crystal	case	theory	remark	result
thermal ALD of RuAl on Al-terminated RuAl(100) from Ru(dmbd)(CO)3, then Al(CH3)3, then H2	doses: 10 Pa for 2 s then 100 Pa for 10 s then 100 Pa for 10 s, with 5 s purges, dmbd: 2,3-dimethylbutadiene	a mean-field microkinetic model on r2SCAN+rVV10//rev-vdW-DF2 (worse than guessing on published processes)	this model missed its lab check; growth from the precursor alone may be false; the model has no sink for the precursor's carbon, so any that stays limits growth; the cycles deposit an excess of the co-reactant's metal, with solid Al2O3 favoured; the co-reactant alone keeps depositing its own metal	net growth per cycle (GPC) of Al at 400 °C 67 atoms/nm²; net growth per cycle (GPC) of Ru at 400 °C 0.00 atoms/nm²
thermal ALD of CuAl2 on Al-terminated θ-CuAl2(001) from Cu(dmap)2, then Al(CH3)2Cl, then H2	doses: 10 Pa for 2 s then 100 Pa for 10 s then 100 Pa for 10 s, with 5 s purges, dmap: 1-dimethylamino-2-propoxide	a mean-field microkinetic model on r2SCAN+rVV10//rev-vdW-DF2 (worse than guessing on published processes)	this model missed its lab check; the precursor already loosens a ligand as it lands; the model has no sink for the precursor's carbon, so any that stays limits growth; saturation is unsure, as dense layers rebuild the surface; self-limited growth, off the film's composition; the amount may depend on the film's assumed reach; not yet steady	net growth per cycle (GPC) of Al at 200 °C 0.23 atoms/nm²; net growth per cycle (GPC) of Cu at 200 °C 1.2 atoms/nm²
thermal ALD of RhAl on Al/Rh-terminated RhAl(110) from Rh(Me-amd)(CO)2, then AlH(CH3)2	doses: 10 Pa for 2 s then 100 Pa for 10 s, with 5 s purges, Me-amd: N,N'-dimethylacetamidinate	a mean-field microkinetic model on RPBE//rev-vdW-DF2 (worse than guessing on published processes)	this model missed its lab check; growth from the precursor alone may be false; the precursor already loosens a ligand as it lands; the model has no sink for the precursor's carbon, so any that stays limits growth; unlimited, CVD-like growth from an endless supply of gas, off the film's composition, with solid C favoured	net growth per cycle (GPC) of Al at 400 °C 9.8 atoms/nm²; net growth per cycle (GPC) of Rh at 400 °C 38000 atoms/nm²
thermal atomic layer deposition of TiAl on the Al-terminated (110) surface of γ-TiAl by sequential exposure to TiI4 and AlH(CH3)2	doses: 10 Pa for 2 s then 100 Pa for 10 s, with 5 s purges	a mean-field microkinetic model on r2SCAN+rVV10//rev-vdW-DF2 (worse than guessing on published processes)	this model missed its lab check; some by-products' volatility is assumed; saturation is unsure, as dense layers rebuild the surface; the slab's lower magnetic state isn't used; self-limited growth, off the film's composition, with solid TiC favoured; the outcome rests on a by-product's vapour pressure, which is very unsure	net growth per cycle (GPC) of Al at 200 °C 3.0 atoms/nm²; net growth per cycle (GPC) of Ti at 200 °C 1.2 atoms/nm²
thermal AB-cycle ALD of Al3Ti (A = TiI4, B = Al(CH3)3) on Al-terminated Al3Ti(110)	doses: 10 Pa for 2 s then 100 Pa for 10 s, with 5 s purges	a mean-field microkinetic model on rev-vdW-DF2 (worse than guessing on published processes)	this model missed its lab check; saturation is unsure, as dense layers rebuild the surface; no growth of Al3Ti, with solid TiC favoured; that may be false, as this functional puts deposition too far uphill	net growth per cycle (GPC) of Al at 100 °C 0.00 atoms/nm²; net growth per cycle (GPC) of Ti at 100 °C 0.00 atoms/nm²; net growth per cycle (GPC) of Al at 200 °C 0.00 atoms/nm²; net growth per cycle (GPC) of Ti at 200 °C 0.00 atoms/nm²
NiAl thermal ALD on Al/Ni-terminated NiAl(110) using Ni(allyl)Cp followed by AlH(CH3)2	doses: 10 Pa for 2 s then 100 Pa for 10 s, with 5 s purges	a mean-field microkinetic model on RPBE//rev-vdW-DF2 (worse than guessing on published processes)	this model missed its lab check; the model has no sink for the precursor's carbon, so any that stays limits growth; saturation is unsure, as dense layers rebuild the surface; the cycles deposit an excess of the co-reactant's metal, with solid C favoured; the co-reactant alone keeps depositing its own metal	net growth per cycle (GPC) of Al at 400 °C 5.1 atoms/nm²; net growth per cycle (GPC) of Ni at 400 °C 0.00 atoms/nm²
Al3Ta on Al-terminated Al3Ta(110) (thermal ALD, dosing order: CpTa(CO)4, Al(CH3)3)	doses: 10 Pa for 2 s then 100 Pa for 10 s, with 5 s purges	a mean-field microkinetic model on RPBE//rev-vdW-DF2 (worse than guessing on published processes)	this model missed its lab check; the model has no sink for the precursor's carbon, so any that stays limits growth; no growth of Al3Ta; that may be false, as this functional puts deposition too far uphill; the co-reactant alone keeps depositing its own metal; not yet steady	net growth per cycle (GPC) of Al at 300 °C 0.27 atoms/nm²; net growth per cycle (GPC) of Ta at 300 °C 0.00 atoms/nm²
thermal ALD of CoAl on Al/Co-terminated CoAl(110) from Co(CO)3(NO), then AlCl3, then H2	doses: 10 Pa for 2 s then 100 Pa for 10 s then 100 Pa for 10 s, with 5 s purges	a mean-field microkinetic model on rev-vdW-DF2 (worse than guessing on published processes)	this model missed its lab check; growth from the precursor alone may be false; the model has no sink for the precursor's carbon, so any that stays limits growth; saturation is unsure, as dense layers rebuild the surface; self-limited growth, off the film's composition, with solid AlN favoured; not yet steady	net growth per cycle (GPC) of Al at 200 °C 0.00 atoms/nm²; net growth per cycle (GPC) of Co at 200 °C 0.30 atoms/nm²
thermal ALD of Al3Sc on Al/Sc-terminated Al3Sc(111) from ScI3, then Al(CH3)3, then H2	doses: 10 Pa for 2 s then 100 Pa for 10 s then 100 Pa for 10 s, with 5 s purges	a mean-field microkinetic model on optB88-vdW//rev-vdW-DF2 (worse than guessing on published processes)	this model missed its lab check; saturation is unsure, as dense layers rebuild the surface; no growth of Al3Sc, with solid C favoured; that may be false, as this functional puts deposition too far uphill; not yet steady	net growth per cycle (GPC) of Al at 200 °C 0.00 atoms/nm²; net growth per cycle (GPC) of Sc at 200 °C 0.00 atoms/nm²
thermal ALD of IrAl on Al/Ir-terminated IrAl(110) from Ir(CH2CHCH2)(CO)3, then Al(CH3CH(CH2)CH3)3	doses: 10 Pa for 2 s then 100 Pa for 10 s, with 5 s purges	a mean-field microkinetic model on r2SCAN+rVV10//rev-vdW-DF2 (worse than guessing on published processes)	this model missed its lab check; growth from the precursor alone may be false; the model has no sink for the precursor's carbon, so any that stays limits growth; self-limited growth, off the film's composition, with solid C favoured	net growth per cycle (GPC) of Al at 300 °C 0.17 atoms/nm²; net growth per cycle (GPC) of Ir at 300 °C 1.3 atoms/nm²